Crystal; Symmetry; Case; experimental value; Theory; Remark; Result
tetragonal HfZrMoZn; P4mm; (110) facet, 9.5 Å thick film; -; r²SCAN+SOC; doubtful: it includes the strain energy of another functional's geometry; surface energy 2.0 J/m²
Cd2ZnS2Se; R3; neutral S vacancy (next to 2 Cd and 2 Zn), 48-atom cell; -; DFT-r2SCAN; -; "average nearest-neighbor outward relaxation at the defect site 0.029 Å; maximum host-atom displacement 0.706 Å"
cubic BaAgAlH6; F-43m; Ga substitutional on Al, site fraction 1/4; -; TPSS; -; near-Fermi-level density of states (DOS, window half-width ≈ 0.4 eV) 0.055 states/eV per atom
monoclinic Sr6Sn2O; P2_1/c; neutral vacant Sr site (site 2 of 3), 36-atom simulation cell, with respect to the elemental phases; -; DFT-PBEsol; doubtful; defect formation enthalpy ΔHf 0.7 eV
monoclinic YAg7Al5; C2; -; -; v2-sregTM; -; near-Fermi-level density of states (DOS, window half-width ≈ 0.4 eV) 0.294 states/eV per atom
wurtzite-stannite MgCu2SiSe4; -; Pd substitutional on Cu, site fraction 1/8; -; r²SCAN+rVV10; -; "computed maximum gap around the Fermi energy 0.961 eV; computed energy separation between the highest filled and lowest empty states 0.195 eV"
orthorhombic AgSn5Sb4; Fmmm; Al substitutional on Sn (next to 1 Ag and 5 Sb), site fraction 1/15; -; DFT (LDA); doubtful: it includes the strain energy of another functional's geometry; substitution energy 0.1 eV
orthorhombic Al2MnWO8; Cmmm; Cd substitutional on Al, site fraction 1/4; -; DFT-r2SCAN; -; "a-axis lattice constant 6.272 Å; lattice parameter b 6.655 Å; cell parameter along the c axis 5.853 Å; average distance from the dopant site to its 6 nearest neighbors 2.154 Å; volumetric strain based on volume per atom 6.032 %"
TaMnFeSn; F-43m; neutral Mn vacancy, 32-atom cell, from the pure elements; -; r²SCAN+rVV10; doubtful: the cells may differ in a second way, such as a distortion that only some of them made, so their differences needn't come from the stated change; defect formation enthalpy ΔHf 1.0 eV
ramsdellite TiO2; Pnma; (100) facet, 4.7 Å thick film; TiO2 (phase not stated): electron affinity 4.1 eV; DFT-PBEsol; -; conduction band minimum below the vacuum level 4.8 eV
UPd2Ge2; I4/mmm; (100) surface, 6.1 Å film; -; DFT-PBEsol; "not the ground state; doubtful: the result may have an error that comes from the set-up or the analysis"; maximum local spin moment 2.463 μ_B
InSb3S6; Cmc21; sheet, 1 layer; -; DFT-r2SCAN; -; VBM depth below vacuum 6.1 eV
trigonal Ti2CN; P3m1; Sn substitutional on Ti (site 1 of 6), site fraction 1/24; -; HSEsol; -; near-Fermi-level density of states (DOS, window half-width ≈ 0.4 eV) 0.236 states/eV per atom
tetragonal CaAg4Zn2; I4/mmm; (101) facet, 12.5 Å thick film; -; DFT-PBEsol; -; near-Fermi-level density of states (DOS, window half-width ≈ 0.2 eV) 0.307 states/eV per atom
tetragonal Sr2SbBr; I4_1/amd; (101) facet, 5.8 Å thick film; -; DFT-PBEsol; -; conduction band minimum below the vacuum level 1.9 eV
monoclinic ScInAl2N4; C2/m; (010) facet, 4.6 Å thick film; -; TM; -; WF 4.2 eV
triclinic BiCrS3; P-1; Ti substitutional on Bi, site fraction 1/6; -; DFT-r2SCAN; doubtful: it includes the strain energy of another functional's geometry; substitution energy -2.4 eV
La5Ga2Sn; I4/mcm; neutral Sn-on-Ga antisite, 32-atom cell; -; DFT-HSE06; -; near-Fermi-level density of states (DOS, window half-width ≈ 0.4 eV) 0.759 states/eV per atom
monoclinic RbSb; P2_1/c; (010) facet, 7.2 Å thick film; bulk RbSb (P212121): band gap 0.88 eV; DFT-HSE06; -; computed Eg (direct) 0.640 eV
rhombohedral Al6As5Sb; R3; neutral Sb-on-As antisite (site 3 of 3), 48-atom simulation cell, with respect to the elemental phases; -; DFT-PBEsol; -; defect formation enthalpy ΔHf 0.9 eV
Mg3HfTi2N6; C2/m; (010) surface, 13.8 Å film; -; HSEsol; doubtful: it includes the strain energy of another functional's geometry; surface energy 2.7 J/m²
trigonal In2Ga5AlP8; P3m1; -; -; optB88-vdW; -; "computed maximum gap around the Fermi energy 0.719 eV; computed energy separation between the highest filled and lowest empty states 0.719 eV"
triclinic FrSnTe3; P-1; (001) facet, 7.1 Å thick film; -; DFT-r2SCAN; -; computed band gap Eg 0.4 eV
tetragonal ScAg2Sb; P4/mmm; Hf substitutional on Sc, site fraction 1/8; -; DFT-PBEsol; -; near-Fermi-level density of states (DOS, window half-width ≈ 0.4 eV) 0.335 states/eV per atom
MgY2S3; P-3m1; neutral Y interstitial, 24-atom cell; -; DFT-HSE06; -; near-Fermi-level density of states (DOS, window half-width ≈ 0.4 eV) 0.316 states/eV per atom
monoclinic Au4Cu2Li2Zn; C2/m; -; -; DFT-r2SCAN; -; "near-Fermi-level density of states (DOS, window half-width ≈ 0.4 eV) 0.256 states/eV per atom; excess enthalpy over a mechanical mixture of C2/m Au4Cu2Zn3 and C2/m Au4Cu2Li3 -10.05 meV/atom"
B2 RhAl; -; Sb substitutional on Al, site fraction 1/16; -; r²SCAN+rVV10; -; substitution energy 3.3 eV
cubic Na3NbSe4; I-43m; (001) facet, 11.0 Å thick film; -; DFT-HSE06; -; VBM depth below vacuum 6.3 eV
monoclinic Hf2Mo3Ge4; P2_1/c; -; -; r²SCAN+D3(BJ); -; near-Fermi-level density of states (DOS, window half-width ≈ 0.4 eV) 0.579 states/eV per atom
orthorhombic BaCaSnAs2; Cmc2_1; -; -; DFT-HSE06; -; mean atomic volume 30 Å^3/atom
monoclinic LaAgCu; C2/m; (001) facet, 11.5 Å thick film; -; DFT-r2SCAN; -; near-Fermi-level density of states (DOS, window half-width ≈ 0.2 eV) 0.640 states/eV per atom
β-Al2TiO5; Cmcm; P substituting for Al, 1 in 12; -; BEEF-vdW; doubtful: it includes the strain energy of another functional's geometry; substitution energy 5.1 eV